GGA-PBEsol run on BaPbWO6 in P312, trigonal finished: bulk modulus K = 77 GPa
GGA-PBEsol run on Sr2TiZrO6 in C2/m, monoclinic finished: bulk modulus K = 170 GPa
PET-OMat-S+D3(BJ) (machine-learned potential) run on Al4SbAs3 in P-43m finished: bulk modulus K = 67 GPa
PET-OMAD-S (machine-learned potential) run on Ag2GaBSe3S in P1, triclinic finished: bulk modulus K = 62 GPa
GGA-PBEsol run on TiPd2Sb in P4/mmm, tetragonal finished: bulk modulus K = 163 GPa
GGA-PBEsol run on Fe3GaPb2 in P6/mmm, hexagonal finished: bulk modulus K = 107 GPa
MACE-MPA-0 (machine-learned potential) run on Pd2Pt2Al in C2/m, monoclinic finished: bulk modulus K = 190 GPa
GGA-PBEsol run on YRhTe in F-43m, cubic finished: bulk modulus K = 111 GPa